Computed values

We ran PBEsol on r2SCAN geometries on vacancy-mediated migration of Na in Al$_{3}$Sc (scandium trialuminide) in Pm$\bar{3}$m, No. 221 (Al-site substitutional–vacancy pair, vacancy also on the Al site) (remark: not checked against measurements; activation energies built on it missed their lab check) and found that its migration barrier in all three dimensions is 1.03 eV and its highest saddle-point energy for solute jumps, relative to the most stable solute–vacancy pair is 0.25 eV.
We ran ωB97X-D3(BJ) on the TS of the ligand exchange MoOCl$_{4}$(g) + AlI$_{3}$(g) → MoOCl$_{3}$I(g) + AlClI$_{2}$(g) (on the singlet surface) and found that its breaking molybdenum–chlorine bond distance is 3.40 Å, its Mayer bond order for the Mo-Cl bond being cleaved is 0.14, its breaking aluminum–iodine bond distance is 2.68 Å, its Mayer bond order for the Al-I bond being cleaved is 0.56, its distance between the Mo and I atoms of the bond being made is 2.80 Å and its Mayer bond order of the forming Mo-I bond is 0.83.
We ran LC-ωPBE-D3(BJ)/SMD//B3LYP-D4 with no outer waters on the aqueous equilibrium [B(OH)4]⁻ + C3H4O4 ⇌ [B(C3H2O4)(OH)2]⁻ + 2 H2O (ligand, in any protonation state: malonate) (remark: not checked against measurements, and ωB97M-V/SMD's mean absolute error on binding constants is 8.1 log units) and found that its log K$_{eq}$ at 25 °C is 12.4.
When the reaction MoON* → MoN* + O* on Mo/N-terminated β-Mo2N(001) is calculated with r2SCAN+rVV10//rev-vdW-DF2 (remark: the same calculation in rev-vdW-DF2 missed its lab check), the activation energy from the adsorbed reactant is 1.22 eV.
When [VO(OH)$_{3}$(H$_{2}$O)]⁻ dissolved in water (distorted trigonal bipyramidal, doublet) is calculated with B3LYP-D4/C-PCM with no outer waters, the highest ν$_{harm}$ is 3820 cm⁻¹.
When WSi$_{2}$ (tungsten disilicide) in I4/mmm, No. 139 (C11b structure, uniaxial compression along [100], all other stress components relaxed) is calculated with r2SCAN (remark: past the first instability in r2SCAN), the [010] lateral strain at a longitudinal compressive strain of 12% is 4.2 %, the [010] lateral strain at a longitudinal compressive strain of 14% is 5.5 % and the [010] lateral strain at a longitudinal compressive strain of 14.5% is 6.0 %.
When an O atom (neighbours Ga at 1.87 Å (which has 4 O), Ga at 1.90 Å (3 O), In at 2.17 Å (6 O); 3.35 Å from the defect) at an O vacancy holding one H (charge 0; as H on metal; the missing O was bonded to 2 Ga and 1 Zn; nearest metals Ga at 1.7 Å, Ga at 2.0 Å, Zn at 2.2 Å, Ga at 3.3 Å and Ga at 3.3 Å) in amorphous In-Ga-Zn oxide (In:Ga:Zn = 1:4:1) is calculated with LAK on r2SCAN geometries (remark: a learned potential made the glass; it may ionize in a larger cell; this form is never the stable one in HSE06), the s-projected atomic spin population (PAW sphere) is 0.011 electrons and the l = 1 projected spin population in the atom's PAW augmentation sphere is 0.067 electrons.
We ran r2SCAN+rVV10 on one Xe atom in hydrogenated a-SiCN containing 21 atom % H (Si$_{46}$N$_{32}$C$_{26}$H$_{28}$ supercell) (static, min.-energy site, 1 cell, d(center–nearest atom) = 2.35 Å in pristine glass, min. contact d(Xe···H) = 2.47 Å) (remark: the glass is a bond-switching model; bonds of the glass change; counted from a lower form of the glass) and found that its Bader topological charge of Xe is 0.04 e, its max. glass-atom displacement is 0.57 Å and its E$_{strain}$ (glass) is 0.04 eV.
When Mo(CH2CHCHCH2)2(CH2CHCHCH) adsorbed on Mo(110) is calculated with rev-vdW-DF2, the shortest bond from adsorbate Mo to surface Mo is 2.43 Å, the shortest interfacial C–Mo bond, adsorbate C to surface Mo is 2.17 Å, the shortest interfacial H–Mo bond, adsorbate H to surface Mo is 2.06 Å, the longest intra-adsorbate Mo-C bond length is 2.47 Å, the length of the longest C-C bond within the adsorbed species is 1.49 Å and the intramolecular C–H bond length of the adsorbed species is 1.15 Å.
When an isolated 2.29 nm thick (110) slab of Rh (rhodium metal) in Fm$\bar{3}$m, No. 225 (17 monolayers) is calculated with RPBE on rescaled r2SCAN geometries (remark: not checked against measurements), the per-atom excess energy E$_{exc}$ vs. bulk (0 K) is 0.163 eV per atom and the (E − E$_{bulk}$)/A at 0 K (A the nominal surface area) is 2.12 J/m2.
When the reaction HfCl4 → HfCl3* + Cl* at a full inhibitor layer of 1,2-ethanedithiol (bound by ethanedithiol → C2H4* + 2 S* + H2; 2.0 per nm²) on bare W(110) slab (1.48 nm² surface unit cell) is calculated with optB88-vdW//r2SCAN+rVV10 (remark: not checked against measurements; the inhibitors move aside, over an unknown barrier), the reaction energy before product desorption, relative to the separated reactants is -0.92 eV.
When the aqueous-phase complex formation step [Au(H$_{2}$O)$_{2}$]⁺ + Cl⁻ ⇄ [AuCl(H$_{2}$O)] + H$_{2}$O is calculated with PBE0-D3(BJ)/SMD//B3LYP-D4 with no outer waters (remark: the same calculation in ωB97M-V/SMD missed its lab check; the method's mean absolute error on like measurements is 8.8 log units), the common logarithm of the equilibrium binding constant at 25 °C is 19.7.